First-principles data

We ran HISS on Cl on O's site in amorphous In-Zn oxide (In:Zn = 1:2) (at an O site originally bonded to Zn at 1.92 Å, Zn at 1.99 Å, Zn at 2.08 Å, In at 2.10 Å) (remark: a learned potential made the glass; not checked against measurements; one site in one model) and found that its O vacancy filling energy relative to ½Cl2 (q = 0 empty, q = +1 filled, E_F at the CBM, negative if exothermic) is -1.46 eV and its O vacancy filling energy relative to ½Cl2 (q = +2 empty, q = +1 filled, E_F at the CBM, negative if exothermic) is -1.91 eV. We ran PBE0-D3(BJ) on the gas-phase reaction AlI3 + HF → AlFI2 + HI and found that its magnitude of the imaginary vibrational frequency at the first-order saddle point is 657 cm^-1, its breaking F-H bond length in the transition state is 1.310 Å, its breaking Al-I bond length in the transition state is 2.740 Å, its I-H distance of the forming bond at the TS is 1.800 Å and its Al-F distance of the forming bond at the TS is 1.764 Å. We ran LAK + Landauer transport on an hcp Zr bicrystal boundary of symmetric tilt type, GB plane (20-25), tilt axis [1-210] (remark: the same calculation in r2SCAN missed its lab check; may depend on the cell's size) and found that its area-specific resistance is 1.68 fΩ m², its R̄ is 47.2 % and its areal Landauer conductance is 0.2808 ×10¹⁵ S/m². We ran r²SCAN on an In atom (bonded to 5 O; 3.44 Å from the defect) at an O vacancy (charge +2; the missing O was bonded to 1 In and 2 Ga; nearest metals In at 1.9 Å, Ga at 2.0 Å, Ga at 2.1 Å, In at 3.3 Å and In at 3.4 Å) in amorphous In-Ga oxide (In:Ga = 1:2) (remark: not checked against measurements; a learned potential made the glass; includes a lasting rearrangement of the glass; without the cell's charged background, about 0.2 eV higher per unit of positive charge; with the core hole its sign may differ) and found that its initial-state In 1s core-level binding energy shift relative to the In average in the defect-free film is 0.72 eV and its change in the atom's initial-state In 1s binding energy on introducing the defect is 0.46 eV. When a (110) superlattice of rutile TiO2 and HfO2 (2 and 2 cation planes in turn, stress-free, space group P-1) is calculated with r2SCAN+rVV10 (remark: not checked against measurements), the effective number of neighbours coordinating hafnium is 6, the maximum deviation of hafnium from its ideal crystallographic position is 0.09 Å and the maximum deviation of oxygen from its ideal crystallographic position is 0.16 Å. We ran detailed balance with unit sticking on optB88-vdW//rev-vdW-DF2 on SiF2 on Mo(110) (remark: the same calculation in rev-vdW-DF2 missed its lab check on binding energies) and found that its log10 k_des(200 °C) in s⁻¹ is -7.7, its log10 k_des(300 °C) in s⁻¹ is -3.5 and its log10 k_des(400 °C) in s⁻¹ is -0.6. When interstitial B (B_i) in bromellite (beryllium monoxide) (Δμ_i = 0 for all elements, relative to the elemental phases) is calculated with r2SCAN with HSE06 band edges (remark: a lower state may be missing; not checked against measurements), the energy of defect formation with the Fermi level at the gap centre is 8.30 eV and the preferred defect charge q with the electron chemical potential at mid-gap is 1 e. We ran r2SCAN+rVV10 on monoclinic (P21/c) ZrO2 with Bi on 12.5% of the cation sites and compensating vacancies on 3.12% of the O sites (stress-free, one quasi-random Zr28Bi4O62 cell) (remark: not checked against measurements; the monoclinic phase is strongly distorted) and found that its shortest pseudocubic lattice parameter is 5.196 Å, its intermediate pseudocubic lattice parameter is 5.223 Å and its length of the longest pseudocubic cell edge is 5.422 Å. When gaseous TaF(NH2) (name: amidofluorotantalum) is calculated with binary-encounter-Bethe (BEB) theory on Hartree-Fock orbitals with an ωB97M-V threshold (remark: not checked against measurements; Hartree-Fock's electronic state may differ from DFT's; a ground state's spin is unsure), the ionization rate constant K_iz for Maxwellian electrons at T_e = 2 eV is 7.4e-16 m³/s, the ionization rate constant K_iz for Maxwellian electrons at T_e = 3 eV is 3.9e-15 m³/s, the ionization rate constant K_iz for Maxwellian electrons at T_e = 5 eV is 1.8e-14 m³/s and the ionization rate constant K_iz for Maxwellian electrons at T_e = 10 eV is 7.1e-14 m³/s. We ran optB88-vdW//rev-vdW-DF2 on SiH2I2_ads → SiHI2_ads + H_ads on silicon-terminated CoSi2(111) (remark: not checked against measurements) and found that its surface reaction energy ΔE, each adsorbate in its own cell is -1.00 eV. We ran HSE06-D3(BJ)//r2SCAN+rVV10 on the reaction Al(PMe3)2* + 3 F* → Al vacancy + AlF3(PMe3)2(g) at a top Al atom (originally bonded to 5 F) on amorphous-state AlF3 (1.39 nm² surface cell) (remark: not checked against measurements; a state may be metastable; one site of one small amorphous model) and found that its energy to desorb the etch product is 4.02 eV. When single Pt adatom on a free-standing pristine GaSe monolayer is calculated with HSE06+rVV10 on r2SCAN+rVV10 geometries (remark: the same calculation in r2SCAN+rVV10 missed its lab check), the E_ads at the most favorable site, referenced to the isolated atom, positive for binding is 5.28 eV and the energy at the penetration transition state, referenced to the free atom is -3.12 eV. When tricarbonyl(trimethylenemethane)ruthenium adsorbed on a full inhibitor layer of HCOOH (bound by HCOOH + OH* → CHO2* + H2O; 4.1 per nm²) on a-SiO2 with a surface OH coverage of 4.1 per nm² (in-plane cell area 1.45 nm², pressure of the gas 10 Pa) is calculated with transition-state theory on ωB97M-V//r2SCAN+rVV10 (remark: not checked against measurements; one patch of a glass that a learned potential made; the slab has a lower form; with estimated vibrations), the common logarithm of the fraction of sites occupied by the intact molecule at equilibrium at 250 °C, disregarding reactions is -9.0. We ran r2SCAN+rVV10 on WCl5 over chlorinated rutile TiO2(110) bearing Cl at 2.6 nm⁻² in terminal and 2.6 nm⁻² in bridging sites (coverage 0.87 × 10¹⁴ cm⁻², molecular state) (remark: the gap nearly closes, so it's sensitive to the cell and method) and found that its min. d(Cl–Ti), adsorbate Cl to surface Ti is 2.53 Å, its min. d(W–Cl), adsorbate W to surface Cl is 2.51 Å and its largest change in W-Cl bond length on adsorption is 0.198 Å. We ran transition-state theory on optB88-vdW//r2SCAN+rVV10 on the reaction MoCl5 → MoCl4* + Cl* at a full inhibitor layer of thiophene (bound by thiophene → C4H4S*; 2.7 per nm²), less one molecule per cell, on W(110) (clean surface) (in-plane cell area 1.48 nm², pressure of the gas 10 Pa) (remark: not checked against measurements; with estimated vibrations) and found that its log10 of the net rate per site in s⁻¹ at 250 °C, ignoring competing reactions is 4.1, its log10 of the net rate per site in s⁻¹ at 400 °C, ignoring competing reactions is 4.1 and its log10 of the net rate per site in s⁻¹ at 550 °C, ignoring competing reactions is 4.0. We ran r2SCAN+rVV10 on antipolar orthorhombic (Pbca) ZrO2 with Ti on 6.25% of the cation sites (clamped to the polar phase's (001) plane at +2% biaxial strain, in its own lowest orientation, one quasi-random Zr30Ti2O64 cell) and found that its mean Bader net atomic charge on titanium is 2.35 e, its mean Bader net atomic charge on zirconium is 2.69 e and its mean Bader net atomic charge on oxygen is -1.33 e. When the 4-formula-unit SrTiO3 perovskite supercell with 3 Ba substituted for Sr (lowest arrangement found, (001) film at 0% biaxial strain, space group Pm, pseudocubic axes a ≤ b, single domain at 0 K and fixed strain) is calculated with LDA (remark: the same calculation in r2SCAN+rVV10 missed its lab check; functionals disagree over twofold along one direction; for one orientation of the dopants; the cell is polar, so this may be a frozen ferroelectric's response; omits the quantum motion that keeps real SrTiO3 non-polar), the smallest eigenvalue of the static dielectric tensor is 83.5, the second-largest eigenvalue of the total (electronic + ionic) dielectric tensor is 172 and the maximum principal static relative permittivity is 184. When the gas-phase reaction e + ReOF5 → ReOF4 + F⁺ + 2e is calculated with ωB97M-V//ωB97X-D3(BJ) (remark: not checked against measurements), the thermodynamic energy threshold E_thr at 0 K is 20.01 eV. We ran r2SCAN+rVV10 on a 4-layer stack of InSe in AbbA BccB CaaC AccA stacking (site order: bottom to top, uppercase = anion) (remark: not checked against measurements) and found that its calculated E_g is 1.18 eV. We ran RPBE//rev-vdW-DF2 on the reaction Ru(PhEt)(chd)* + O* → Ru(cyclo[C(CHCH3)CHCHCHCHCH])(chd)* + OH* on Ru(0001) (PhEt: ethylbenzene, chd: 1,3-cyclohexadiene) (remark: this method puts whole depositions too far uphill) and found that its surface reaction energy ΔE, each adsorbate in its own cell is -0.70 eV. When the dipolar dissociation (DD) channel e⁻ + CHF2CF2CHF2 → F⁻ + [CHF2CFCHF2]⁺ + e⁻ (gas phase) (parent molecule: 1,1,2,2,3,3-hexafluoropropane) is calculated with B2GP-PLYP-D3(BJ)//ωB97X-D3(BJ) (remark: not checked against measurements), the thermodynamic energy threshold E_thr at 0 K is 10.99 eV. We ran ωB97X-D3(BJ) on gaseous ZrHCl2⁻ (triplet, anion of: dichlorohydridozirconium) (remark: a ground state's spin is unsure) and found that its ZPE correction is 0.153 eV. We ran scalar-relativistic r2SCAN on a single gas-phase pair of neutral Sc and Zr atoms (lowest state identified, atoms colliding head-on, vs. initial relative kinetic energy) (remark: not checked against measurements; r2SCAN's free Zr atom has a configuration that isn't the lowest in CCSD(T)) and found that its distance of closest approach at 1 eV is 1.796 Å, its distance of closest approach at 3 eV is 1.699 Å, its distance of closest approach at 10 eV is 1.529 Å, its distance of closest approach at 30 eV is 1.314 Å, its distance of closest approach at 100 eV is 1.046 Å and its distance of closest approach at 300 eV is 0.810 Å. We ran B3LYP-D4/C-PCM with 12 explicit outer waters on [AgCl(H2O)3] in aqueous solution (tetrahedral coordination, spin singlet) and found that its ⟨d(Ag–Cl)⟩ is 2.482 Å, its average Ag–OH₂ bond length is 2.486 Å, its number of H-bonds donated to outer-shell waters is 5 and its total number of HBs accepted from the outer solvating waters is 5. We ran HSE06 on r2SCAN geometries on an O atom (bonded to 3 Ga; 3.00 Å from the defect) at interstitial H (charge -1; as a hydroxyl; nearest metals Ga at 2.4 Å, Ga at 2.7 Å, In at 2.7 Å, Ga at 2.9 Å and Ga at 3.6 Å) in a-InGaO (In:Ga = 1:5) (remark: such values missed their lab check; a learned potential made the glass; metals trap two of the electrons, and in HSE06 such forms are almost never as stable as charge +1; includes a lasting rearrangement of the glass) and found that its ¹⁷O quadrupolar coupling constant C_Q is 5.60 MHz. When a free-standing (010) slab of monoclinic (P21/c) Hf0.5Zr0.5O2 with 4 cation layers (Hf and Zr alternating from plane to plane, clean and uncapped) is calculated with r2SCAN+rVV10 (remark: this method missed its lab check; the film left that phase as it relaxed, and what it became depends on the search), the cation interlayer relaxation Δd_1,2 vs. bulk (counted from the surface inward, top and bottom averaged) is -7.8 % and the cation interlayer relaxation Δd_2,3 vs. bulk (counted from the surface inward, top and bottom averaged) is 5.0 %. We ran LDA on r2SCAN+rVV10 geometries on a P4mm KNbO3(001) slab between two SrO-terminated SrMoO3(001) electrodes held at the same potential (NbO2-terminated film of 17 cation planes, cubic perovskite SrMoO3 electrodes coherently strained to the film, sharp interfaces, monodomain) (remark: not checked against measurements; sensitive to the k-mesh; carriers spilled into the film in r2SCAN+rVV10, so barriers and fields reflect a pinned band edge, not the interface; rough, as the potential in the film isn't linear) and found that its out-of-plane electric field in the film (negative when opposite to the polarization) is 0.0 MV/cm. When the gas-phase reaction TiCp2Me2 → TiCp2Me + Me is calculated with PBE0-D3(BJ), the initial-state Ti-C bond length for the ligand that is lost is 2.148 Å, the summed Wiberg-Mayer bond order to the departing ligand is 0.80, the relaxed force constant of the bond that breaks is 155 N/m, the Σq_Bader over the atoms of the leaving ligand, reactant state is -0.47 e and the non-ZPE-corrected dissociation energy to fragments in their unrelaxed geometries is 248 kJ/mol. When thermal ALD of PtSi on Si-terminated PtSi(011) (axes b < a < c) from Pt(CH3)2(cod), then SiH4, then H2 (doses: 10 Pa for 2 s then 100 Pa for 10 s then 100 Pa for 10 s, with 5 s purges, cod: 1,5-cyclooctadiene) is calculated with a mean-field microkinetic model on optB88-vdW//rev-vdW-DF2 (worse than guessing on published processes) (remark: this model missed its lab check; growth from the precursor alone may be false; the model has no sink for the precursor's carbon, so any that stays limits growth; saturation is unsure, as dense layers rebuild the surface; no growth of PtSi, with solid SiC favoured; that may be false, as this functional puts deposition too far uphill), the net growth per cycle (GPC) of Pt at 100 °C is 0.00 atoms/nm², the net growth per cycle (GPC) of Si at 100 °C is 0.00 atoms/nm², the net growth per cycle (GPC) of Pt at 400 °C is 0.00 atoms/nm² and the net growth per cycle (GPC) of Si at 400 °C is 0.00 atoms/nm². When the third transition state in the aqueous cleavage of the Si-N bond of Si(NH2)3-NHSiH3 (a cluster model of silicon nitride) by H2O2 (keeping its O-O bond) (3 further explicit waters, etchant at 1 mol/L, associative path; at this point: Si-N breaks) is calculated with B3LYP-D4/C-PCM, the distance between the central Si and the leaving N is 3.025 Å and the unsigned wavenumber of the imaginary mode is 70 cm^-1. When the H-transfer step from adsorbed C2H2 to the Pt(111) surface, C2H2* → CHC* + H* is calculated with rev-vdW-DF2 (remark: not checked against measurements), the surface reaction energy ΔE, each adsorbate in its own cell is 0.66 eV. When the gas-phase dissociative electron attachment e⁻ + ReOF5 → ReOF4 + F⁻ is calculated with PBE0-D3(BJ)//ωB97X-D3(BJ) (remark: not checked against measurements), the thermodynamic energy threshold E_thr at 0 K is -0.54 eV.